Computed values

Compound & Space group & Case & Theory & Remark & Result \\
\hline
CH$_3$CH(CH$_2$)N on Co/Si-terminated CoSi$_2$(110) & - & - & rev-vdW-DF2 & this method missed its lab check & ΔE$_f$ (vs. CH$_4$(g), NH$_3$(g), H$_2$(g)) 1.66 eV \\
N(CH3)2 adsorbed on Si-terminated tetragonal MoSi2(112) precovered with 1.2 N(CH3)2 per nm² & - & lateral cell area: 1.65 nm² & r2SCAN+rVV10//rev-vdW-DF2 & the same calculation in rev-vdW-DF2 missed its lab check on clean surfaces & ΔE$_f$ (vs. CH$_4$(g), NH$_3$(g), H$_2$(g)) 0.86 eV \\
BH2 adsorbed on Mo(110) precovered with 4.5 N(CH3)2 per nm² & - & 1.12 nm² cell & rev-vdW-DF2 & this method missed its lab check on clean surfaces; the layer rearranges into a higher form than its reference, and a lower one may exist & formation energy w.r.t. BH$_3$(g) + H$_2$(g) -1.87 eV; shift in adsorption energy vs. the clean surface (positive if weaker) 0.59 eV \\
Ni(cyclo[CCHCHCHCH]) adsorbed on Si-terminated NiSi2(111) precovered with 15.6 Ni per nm² & - & lateral cell area: 1.15 nm² & r2SCAN+rVV10//rev-vdW-DF2 & the same calculation in rev-vdW-DF2 missed its lab check on clean surfaces & formation energy E$_f$ with respect to solid nickel and gaseous CH$_4$ and H$_2$ 6.10 eV \\
interstitially incorporated H close to where the Al$_2$O$_3$ film meets the 4H-SiC(0001) substrate & - & 2.5 Å into the 4H-SiC from interface 2, the C face, (000-1), of 4H-SiC against Al2O3, bonded to 1 C + 1 Si at charge +1, bonded to 1 C at charge -1, Fermi level at the VBM of 4H-SiC, against H2 molecules & DFT (r2SCAN) & one site in one model; not checked against measurements & E$_{form}$(q = +1) 0.66 eV; E$_{form}$(q = 0) 2.18 eV; E$_{form}$(q = -1) 3.70 eV \\
orthorhombic TiSi & #62 & neutral titanium vacancy, element-rich limits at μ$_i$ = μ$_i$(pure element) or where a vacancy formation energy reaches zero, other compounds neglected & DFT (r2SCAN) & not checked against measurements & formation energy under Ti-rich conditions 3.43 eV; formation energy under Si-rich conditions 1.82 eV \\
H_i near the SiO$_2$/GaN(1$\bar{1}$00) interface & - & 0.1 Å into the amorphous SiO2 from interface 1, bonded to 1 N at charge +1, bonded to 1 N at charge -1, Fermi level at the VBM of GaN, against H2 molecules & DFT (r2SCAN) & one site in one model; the H stays a proton, with its electrons on the stack's own atoms; not checked against measurements & E$_{form}$(q = 0) 0.97 eV; E$_{form}$(q = -1) 3.34 eV \\
adsorbed CHCHCHCHCCHCH on Ni–Si-terminated NiSi(010) (lattice constants ordered b < a < c) & - & - & RPBE//rev-vdW-DF2 & the same calculation in rev-vdW-DF2 missed its lab check & formation energy w.r.t. CH$_4$(g) + H$_2$(g) 8.96 eV \\
OH adsorbed on Ir(211) precovered with 9.1 O per nm² & - & 1.09 nm² cell & rev-vdW-DF2 & this method missed its lab check on clean surfaces; the layer rearranges into a higher form than its reference, and a lower one may exist; the layer has a lower arrangement that the search missed; the search may have missed a lower arrangement of the layer & formation energy w.r.t. H$_2$O(g) + H$_2$(g) 0.16 eV; shift in adsorption energy vs. the clean surface (positive if weaker) 0.84 eV \\
V_Si near the Si$_2$N$_2$O/Si(001) interface & - & Si region, 2.3 Å from interface no. 1, 4 Si in the site's first coordination shell, ε$_F$ at the Si valence band top, atoms exchanged with elemental Si & DFT (r2SCAN) & one site in one model; includes a wider rearrangement of the stack; not checked against measurements & E$_{form}$(q = 0) 2.99 eV \\
H atom adsorbed on Ru(0001) at a H precoverage of 11.8 nm⁻² & - & lateral cell area: 1.02 nm² & rev-vdW-DF2 & this method missed its lab check on clean surfaces & formation energy E$_f$ with respect to gaseous H$_2$ -0.52 eV; shift in adsorption energy vs. the clean surface (positive if weaker) 0.10 eV \\
SiO$_2$/4H-SiC(11$\bar{2}$0) interface with one nearby Si atom replaced by C & - & 2.1 Å into the amorphous SiO2 from interface 2, at a site bonded to 4 O, Fermi level at the VBM of 4H-SiC, against graphite and Si & HISS & one site in one model; not checked against measurements & E$_{form}$(q = +1) 6.34 eV; E$_{form}$(q = 0) 7.58 eV \\
F on O's site in amorphous Ga-Zn oxide (Ga:Zn = 5:1) & - & at an O site originally bonded to Ga at 1.81 Å, Ga at 1.92 Å, Zn at 2.02 Å, Fermi level at the conduction band minimum, against ½F2 and ½O2 & DFT (r2SCAN) & a learned potential made the glass; not checked against measurements; one site in one model & E$_{form}$, charge state +1 -0.58 eV \\
Al(CH3CH(CH2)CH3)(CH3O) adsorbed on Al-terminated D023-ZrAl3(110) & - & - & r2SCAN+rVV10//rev-vdW-DF2 & the same calculation in rev-vdW-DF2 missed its lab check & reaction energy to form it from solid aluminum and gaseous CH$_4$, H$_2$O and H$_2$ 1.46 eV \\
COOH* on CO-precovered Rh(211), 9.4 CO nm⁻² & - & lateral cell area: 1.07 nm² & optB88-vdW//rev-vdW-DF2 & the same calculation in rev-vdW-DF2 missed its lab check on clean surfaces; the layer rearranges into a higher form than its reference, and a lower one may exist & ΔE$_f$ (vs. H$_2$O(g), CH$_4$(g), H$_2$(g)) 1.60 eV; shift in adsorption energy vs. the clean surface (positive if weaker) 0.70 eV \\
a Ga vacancy near the interface of pseudomorphic Al0.5Ga0.5N on GaN(0001) & - & 4.2 Å into the GaN from interface 2, the N face, (000-1), of GaN against Al0.5Ga0.5N, at a site bonded to 4 N, Fermi level at the VBM of GaN, against α-Ga & hybrid DFT (HSE06) & one site in one model; the defect moves or rebonds away from this site; a hybrid's energy for a metal is a doubtful reference; not checked against measurements & E$_{form}$(q = +4) 5.09 eV; E$_{form}$(q = +3) 5.27 eV; E$_{form}$(q = +2) 6.21 eV \\
Si on Hf's site near the interface of Hf0.5Zr0.5O2/SiO2 on Si(001) & - & 0.7 Å into the amorphous Hf0.5Zr0.5O2 from interface 2, the first interface of SiO2 with Hf0.5Zr0.5O2, at a site bonded to 6 O, Fermi level at the VBM of Si, against Si and hcp Hf & hybrid DFT (HSE06) & one site in one model; not converged with the cell's size; a hybrid's energy for a metal is a doubtful reference; not checked against measurements & E$_{form}$(q = 0) 2.35 eV \\
interstitial H near the interface of HfO2 on GaAs(110) & - & 1.9 Å into the GaAs from interface 2, the lower (110) face of GaAs against HfO2, bonded to 1 As + 1 Ga at charge +1, bonded to 1 Ga at charge -1, Fermi level at the VBM of GaAs, against H2 molecules & DFT (r2SCAN) & one site in one model; its depth differs with its charge; not checked against measurements & E$_{form}$(q = +1) 0.97 eV \\
atomic O adsorbed on Ru/Si-terminated CsCl-type RuSi(110) precovered with 12.3 Si per nm² & - & 0.97 nm² cell & optB88-vdW//rev-vdW-DF2 & the same calculation in rev-vdW-DF2 missed its lab check on clean surfaces & formation energy w.r.t. H$_2$O(g) + H$_2$(g) -1.98 eV; shift in adsorption energy vs. the clean surface (positive if weaker) -1.65 eV \\
O interstitial near the amorphous HfO$_2$/amorphous SiO$_2$ interface & - & distance to interface 2 = 3.4 Å, in a-HfO$_2$, CN(O) = 2 at q = +2, CN(Hf) = 4 at q = -2, E$_F$ - E$_{VBM}$(a-HfO$_2$) = 0, μ referenced to O$_2$ molecules & hybrid DFT (HSE06) & one site in one model; not converged with the cell's size; its depth differs with its charge; not checked against measurements & E$_{form}$(q = +2) -0.51 eV \\
interstitial H near the interface of GeO2 on Ge(110) & - & 0.9 Å into the amorphous GeO2 from interface 2, bonded to 1 O at charge +1, bonded to 1 O at charge -1, Fermi level at the VBM of Ge, against H2 molecules & hybrid DFT (HSE06) & one site in one model; not checked against measurements & E$_{form}$(q = +1) -0.19 eV \\
an O vacancy near the interface of orthorhombic Hf0.5Zr0.5O2(100) on amorphous Al2O3 & - & 0.1 Å into the amorphous Al2O3 from interface 2, at a site bonded to 2 Al + 1 Hf + 1 Zr, Fermi level at the VBM of orthorhombic Hf0.5Zr0.5O2, against O2 molecules & hybrid DFT (HSE06) & one site in one model; a lower structure may be missing; not checked against measurements & E$_{form}$(q = +2) -2.66 eV \\
Al(hfac) adsorbed on Al-terminated θ-CuAl2(001) precovered with 8.2 F per nm² & - & 1.83 nm² cell, hfac: hexafluoroacetylacetonate & rev-vdW-DF2 & this method missed its lab check on clean surfaces; the surface itself rearranges; may include a further rebuilding of the surface & E$_{form}$ (ref. Al(s), H$_2$O(g), CH$_4$(g), HF(g), H$_2$(g)) 7.27 eV; shift in adsorption energy vs. the clean surface (positive if weaker) 0.30 eV \\
SiH$_3$SiH$_2$SiH$_2$(ads) on Mo$_3$Si(110) (Si-term., 3.7 PF$_3$/nm² preadsorbed) & - & lateral cell area: 1.35 nm² & rev-vdW-DF2 & this method missed its lab check on clean surfaces & formation energy w.r.t. SiH$_4$(g) + H$_2$(g) -1.33 eV \\
a Si vacancy near the interface of SiO2 on relaxed Si0.75Ge0.25(001) & - & 1.2 Å into the Si0.75Ge0.25 from interface 1, at a site bonded to 1 Ge + 1 O + 2 Si, Fermi level at the VBM of Si0.75Ge0.25, against Si & DFT (r2SCAN) & one site in one model; includes a wider rearrangement of the stack; not checked against measurements & E$_{form}$(q = +2) 4.41 eV \\
oxygen vacancy (V_O) in the vicinity of the HfSiO$_4$/Si(001) interface & - & 5.6 Å into the amorphous HfSiO4 from interface 1, the upper (001) face of Si against HfSiO4, at a site bonded to 1 Hf + 1 Si, Fermi level at the VBM of Si, against O2 molecules & hybrid DFT (HSE06) & one site in one model; not converged with the cell's size; a lower structure may be missing; not checked against measurements & E$_{form}$(q = +2) 5.90 eV \\
fluorine interstitial defect in amorphous In-Ga-Zn oxide of metal composition In:Ga:Zn = 2:1:1 & - & site where it relaxes to a fluoride ion in charge state -1, F coordinated to two In atoms at 2.22 and 2.23 Å, E$_F$ at the CBM, relative to ½F$_2$ & hybrid DFT (HSE06) & a learned potential made the glass; not checked against measurements; one site in one model & E$_{form}$, charge state -1 -3.11 eV \\
nitrogen on the oxygen site near the Al$_2$O$_3$/Al$_{0.25}$Ga$_{0.75}$N(0001) interface & - & 1.0 Å into the amorphous Al2O3 from interface 1, the Ga face, (0001), of Al0.25Ga0.75N against Al2O3, at a site bonded to 2 Al + 1 Ga, Fermi level at the VBM of Al0.25Ga0.75N, against N2 molecules and O2 molecules & hybrid DFT (HSE06) & one site in one model; the defect moves or rebonds away from this site; not converged with the cell's size; not checked against measurements & E$_{form}$(q = +5) 1.30 eV \\
a Si vacancy near the interface of Si3N4 on Si(001) & - & 1.2 Å into the Si from interface 1, at a site bonded to 2 N + 2 Si, Fermi level at the VBM of Si, against Si & HISS & one site in one model; the defect moves or rebonds away from this site; includes a wider rearrangement of the stack; its rebonding leaves an atom further out short of a bond; not checked against measurements & E$_{form}$(q = 0) 2.05 eV; E$_{form}$(q = -1) 3.25 eV; E$_{form}$(q = -2) 5.18 eV \\
near-interface In vacancy in Al$_2$O$_3$/In$_{0.5}$Ga$_{0.5}$As(110) & - & 2.6 Å into the In0.5Ga0.5As from interface 2, the lower (110) face of In0.5Ga0.5As against Al2O3, at a site bonded to 4 As, Fermi level at the VBM of In0.5Ga0.5As, against tetragonal In & HISS & one site in one model; includes a wider rearrangement of the stack; a hybrid's energy for a metal is a doubtful reference; not checked against measurements & E$_{form}$(q = 0) 2.88 eV \\
Al(Me-amd)Cl adsorbed on Al-terminated NiAl(100) & - & Me-amd: N,N'-dimethylacetamidinate & optB88-vdW//rev-vdW-DF2 & the same calculation in rev-vdW-DF2 missed its lab check & E$_{form}$ (ref. Al(s), CH$_4$(g), NH$_3$(g), HCl(g), H$_2$(g)) -1.02 eV \\
SiH$_3$SiH$_2$(ads) on NbSi$_2$(10$\bar{1}$2) (Si-term., 7.8 CH$_3$/nm² preadsorbed) & - & lateral cell area: 1.53 nm² & rev-vdW-DF2 & this method missed its lab check on clean surfaces; the surface itself rearranges; the layer rearranges into a higher form than its reference, and a lower one may exist; may include a further rebuilding of the surface & formation energy w.r.t. SiH$_4$(g) + H$_2$(g) -0.43 eV \\